* HfIr [P4/mmm]: PET-MAD-S 1.6 (machine-learned potential) volume 17.3 Å³/atom
* CaMgAu2 [P4/mmm]: PET-MAD-S 1.6 (machine-learned potential) lowest optical phonon at the zone centre (negative if imaginary) 56.13 cm⁻¹
* AuCuAl2Se4 [I-4]: SCAN+rVV10 volume 22.4 Å³/atom
* HfZrIn [P4/nmm]: DFT-LDA density of states within about 0.2 eV of the Fermi level 0.932 states/eV per atom
* BSe [R-3m], +1.6% biaxial strain in the (0001) plane, other dimensions held: r²SCAN+D3(BJ) (remark: doubtful: a control may not isolate what it is meant to, or may not be quite as described; without LO-TO splitting) highest zone-center phonon frequency 1040 cm-1
* MnSbO2I [P21/m], lattice parameters set to CdSbO2I values: GGA-PBEsol (remark: without LO-TO splitting) highest zone-center phonon frequency 495 cm-1
* LaIrGe2Si [I4mm]: r²SCAN phonon-limited resistivity at 300 K 23.6 μΩ cm
* CSi3 [P-6m2], +2.25% biaxial strain in the (0001) plane: MEAM (force field) lowest optical phonon at the zone centre (negative if imaginary) -75.06 cm⁻¹